First-principles data

Calculations on NiPtF6 [R-3] with LDA+U yield a highest spin moment of any atom of 1.712 μB.
Calculations on hexagonal SrCo2Al9 [No. 191] with DFT (PBE) yield an atomic volume of 17.6 A^3/atom.
With DFT (PBEsol), we obtain for orthorhombic ZnSn2O5 [No. 63] an a of 3.952 Å, a unit cell dimension b of 10.38 Å, a c-axis lattice parameter of 10.28 Å, a density of 6.028 g/cc and a mean nearest-neighbor separation of 2.015 Å.
With PET-OMat-S (machine-learned potential), we obtain for orthorhombic TaNb3As2Bi2 [No. 25] a shear modulus (VRH average) of 62.81 GPa, a Hill-averaged Young's modulus of 162.9 GPa, a ν (Hill average) of 0.297, a longitudinal wave speed c_L in a polycrystal of 4.587 km/s, a transverse sound velocity v_t of the polycrystalline aggregate of 2.466 km/s and a θ_D^el of 298.8 K.